Task: estimate the DFT (r2SCAN) result for the (010) surface plane of InSTe [P21/c, No. 14] (10.4-Å-thick slab).
Answer: electron affinity 4.53 eV

Q: What does MACE-MPA-0 (machine-learned potential) give for neutral Si(Ge) in Ge2Ni3SiTi3 [P-62m, No. 189] (27-atom cell, μi = μi(pure element))?
A: The energy of formation is -0.43 eV.

Task: estimate the SCAN result for Y3ZnAg2 [P-3m1].
Answer: computed bandgap 0.00 eV

Q: What does DFT (r2SCAN) give for neutral V(Al) (6-fold site) in intermetallic Ti6Al7 [R-3m, No. 166] (52-atom supercell)?
A: The near-Fermi-level density of states (DOS, window half-width ≈ 0.4 eV) is 0.657 states/eV per atom.

Q: What does DFT (PBEsol) give for neutral Ru(Ga) in intermetallic Ru2PtGa4 [I4/mmm, No. 139] (28-atom supercell)?
A: The near-Fermi-level density of states (DOS, window half-width ≈ 0.4 eV) is 0.535 states/eV per atom.

Task: estimate the MACE-MPA-0 (machine-learned potential) result for intermetallic VIr3 [P63/mmc, No. 194].
Answer: E_form -0.49 eV per atom

Q: What does DFT (PBEsol) give for Ga substituting for Ge (site 1 of 3) in Ba2MgAu3Ge4 [P-4m2] (1 in 16)?
A: The near-Fermi-level density of states (DOS, window half-width ≈ 0.4 eV) is 0.378 states/eV per atom.

Task: estimate the optB88-vdW result for the (10-11) surface plane of intermetallic IrPt [R-3m, No. 166] (7.1-Å-thick slab) (remark: doubtful: it includes the strain energy of another functional's geometry).
Answer: surface energy σ 2.56 J/m^2

Task: estimate the optB88-vdW result for a (110) thin film of intermetallic NbWMo (~8 Å thick ({10-10} of the parent hexagonal lattice)).
Answer: work function Φ 4.22 eV

Q: What does hybrid DFT (HSE06) give for a neutral Ga vacancy in PdGaF6 [P-1] (32-atom cell, from the pure elements) (remark: doubtful: it includes the strain energy of another functional's geometry)?
A: The energy of formation is 7.65 eV.

Q: What does hybrid DFT (HSE06) give for the (001) surface plane of intermetallic ScAu3 [Pmmn, No. 59] (14.9-Å-thick slab) (remark: doubtful: it includes the strain energy of another functional's geometry)?
A: The surface energy σ is 1.07 J/m^2.

Task: estimate the EAM (force field) result for the (0001) surface plane of intermetallic Ti2W3 [R-3m, No. 166] (9.1-Å-thick slab).
Answer: surface energy σ 1.82 J/m^2

Task: estimate the SevenNet-l3i5 (machine-learned potential) result for intermetallic Co7Ga3 [C2/m, No. 12].
Answer: E_form -0.13 eV per atom

Q: What does DFT (LDA) give for the (100) surface plane of calcium manganese iron germanide (CaMnFeGe2) [I-4m2, No. 119] (7.7-Å-thick slab)?
A: The computed bandgap is 0.00 eV.

Task: estimate the DFT (r2SCAN) result for Y substituting for Nb in Nb2C [P-3m1] (1 in 18).
Answer: near-Fermi-level density of states (DOS, window half-width ≈ 0.4 eV) 0.488 states/eV per atom

Task: estimate the DFT (r2SCAN) result for the (100) surface plane of At2Cl2Cs2Sn [I4/mmm, No. 139] (13.9-Å-thick slab).
Answer: surface energy σ 0.15 J/m^2